Formula & Space group & System & Theory & Result \\
\hline
ordered CdS$_{0.125}$Se$_{0.375}$Te$_{0.5}$ & #156 & chlorine-for-selenium substitution (Cl$_{Se}$) (site 2 of 3), 1 in every 9 substituted & DFT-r2SCAN & lattice constant a 4.484 Å; lattice constant c 29.20 Å; mean distance from the doped site to its 4 nearest neighbours 2.834 Å; change in volume per atom 0.864 % \\
SrCaGaSi & #38 & - & DFT-r2SCAN & lattice constant a 4.155 Å; lattice constant b 4.572 Å; lattice constant c 11.50 Å \\
V$_3$AlC$_2$ & #194 & boron-for-carbon substitution (B$_{C}$), 1 in every 16 substituted & DFT-r2SCAN & lattice constant a 2.910 Å; lattice constant c 17.86 Å; mean distance from the doped site to its 6 nearest neighbours 2.069 Å; change in volume per atom 0.397 % \\
YPd$_4$Zn$_8$ & #12 & cadmium-for-zinc substitution (Cd$_{Zn}$) (12-fold site), 1 in every 16 substituted & DFT-r2SCAN & lattice constant a 10.31 Å; lattice constant b 8.696 Å; lattice constant c 5.430 Å; mean distance from the doped site to its 12 nearest neighbours 2.893 Å; change in volume per atom 1.794 % \\
WRh$_3$ & #194 & lead-for-tungsten substitution (Pb$_{W}$), 1 in every 6 substituted & DFT-r2SCAN & lattice constant a 5.486 Å; lattice constant c 4.391 Å; mean distance from the doped site to its 12 nearest neighbours 2.790 Å; change in volume per atom 1.889 % \\
HgZn5S4Se2 & P3m1 & P substituting for S (site 1 of 4), 1 in 16 & DFT-r2SCAN & lattice constant a 3.916 Å; lattice constant c 19.50 Å; mean distance from the doped site to its 4 nearest neighbours 2.311 Å; change in volume per atom -0.134 % \\
WPd$_4$Au & #47 & - & DFT-r2SCAN & lattice constant a 2.781 Å; lattice constant b 3.989 Å; lattice constant c 8.275 Å; density 14.59 g/cm³; mean distance to the nearest neighbour 2.670 Å; shortest distance between two atoms 2.642 Å \\
Y$_4$ZnC$_2$Bi & #187 & - & DFT-r2SCAN & lattice constant a 3.676 Å; lattice constant c 14.98 Å; density 6.193 g/cm³; mean distance to the nearest neighbour 2.675 Å; shortest distance between two atoms 2.473 Å \\
NbNi$_5$ & #216 & gold-for-nickel substitution (Au$_{Ni}$) (16-fold site), doped with 20% gold & DFT-r2SCAN & lattice constant a 6.682 Å; mean distance from the doped site to its 16 nearest neighbours 2.801 Å; change in volume per atom 7.188 % \\
AgBiSTe & #129 & titanium-for-bismuth substitution (Ti$_{Bi}$), 1 in every 8 substituted & DFT-r2SCAN & lattice constant a 4.553 Å; lattice constant c 9.773 Å; mean distance from the doped site to its 4 nearest neighbours 2.471 Å; change in volume per atom -2.036 % \\
MgSn$_2$As$_2$ & #166 & - & DFT-r2SCAN & lattice constant a 4.054 Å; lattice constant c 25.43 Å; density 5.664 g/cm³; mean distance to the nearest neighbour 2.780 Å; shortest distance between two atoms 2.764 Å \\
orthorhombic La$_2$CuO$_4$ & - & strontium-for-lanthanum substitution (Sr$_{La}$), 1 in every 8 substituted & DFT-r2SCAN & lattice constant a 5.310 Å; lattice constant b 13.20 Å; lattice constant c 5.352 Å; mean distance from the doped site to its 8 nearest neighbours 2.685 Å; change in volume per atom -1.563 % \\
Au$_7$AgIn$_2$Sb$_2$ & #139 & lead-for-antimony substitution (Pb$_{Sb}$), 1 in every 4 substituted & DFT-PBEsol & lattice constant a 3.976 Å; lattice constant c 33.41 Å; mean distance from the doped site to its 5 nearest neighbours 2.830 Å; change in volume per atom 1.378 % \\
La$_2$Rh$_4$GaAs$_3$ & #21 & palladium-for-rhodium substitution (Pd$_{Rh}$) (site 2 of 3), 1 in every 12 substituted & DFT-r2SCAN & lattice constant a 6.121 Å; lattice constant b 6.008 Å; lattice constant c 10.12 Å; mean distance from the doped site to its 4 nearest neighbours 2.561 Å; change in volume per atom 0.682 % \\
CuAu-ordered CuInS$_2$ & #115 & silicon-for-indium substitution (Si$_{In}$), 1 in every 8 substituted & DFT-r2SCAN & lattice constant a 3.931 Å; lattice constant c 5.416 Å; mean distance from the doped site to its 4 nearest neighbours 2.183 Å; change in volume per atom -1.372 % \\
Sr$_4$YSe$_5$ & #87 & hafnium-for-strontium substitution (Hf$_{Sr}$), 1 in every 16 substituted & DFT-r2SCAN & lattice constant a 9.633 Å; lattice constant c 6.105 Å; mean distance from the doped site to its 6 nearest neighbours 2.879 Å; change in volume per atom -2.345 % \\
half-Heusler ZrNiBi & - & iron-for-nickel substitution (Fe$_{Ni}$), 1 in every 8 substituted & DFT-r2SCAN & lattice constant a 6.233 Å; mean distance from the doped site to its 8 nearest neighbours 2.667 Å; change in volume per atom -0.328 % \\
CoCu$_3$Al$_4$ & #123 & - & DFT-r2SCAN & lattice constant a 2.897 Å; lattice constant c 11.95 Å; density 5.920 g/cm³; mean distance to the nearest neighbour 2.516 Å; shortest distance between two atoms 2.457 Å \\
Sn$_3$Ge$_8$Si & #156 & arsenic-for-silicon substitution (As$_{Si}$), 1 in every 4 substituted & DFT-r2SCAN & lattice constant a 4.164 Å; lattice constant c 20.53 Å; mean distance from the doped site to its 4 nearest neighbours 2.580 Å; change in volume per atom 0.627 % \\
delafossite ScCuO2 & R-3m & Sr substituting for Sc, 1 in 7 & DFT-r2SCAN & lattice constant a 3.284 Å; lattice constant c 17.09 Å; mean distance from the doped site to its 6 nearest neighbours 2.421 Å; change in volume per atom 4.662 % \\
ordered In$_{0.2}$Al$_{0.8}$P$_{0.2}$Sb$_{0.8}$ & #82 & bismuth-for-antimony substitution (Bi$_{Sb}$), 1 in every 12 substituted & DFT-r2SCAN & lattice constant a 9.648 Å; lattice constant c 6.114 Å; mean distance from the doped site to its 4 nearest neighbours 2.763 Å; change in volume per atom 0.561 % \\
SnO & #19 & - & DFT-PBEsol & lattice constant a 4.892 Å; lattice constant b 5.440 Å; lattice constant c 11.44 Å \\
monoclinic ReTa3S6Se2 & Cm, monoclinic & P_Se defect, 1/4 substitution & r²SCAN+D3(BJ) & lattice constant a 6.579 Å; lattice constant b 24.71 Å; lattice constant c 3.290 Å; mean distance from the doped site to its 3 nearest neighbours 2.435 Å; change in volume per atom -1.302 % \\
ZnIn$_4$P$_4$S & #160 & - & DFT-r2SCAN & lattice constant a 4.127 Å; lattice constant c 50.18 Å; density 4.580 g/cm³; mean distance to the nearest neighbour 2.484 Å; shortest distance between two atoms 2.314 Å \\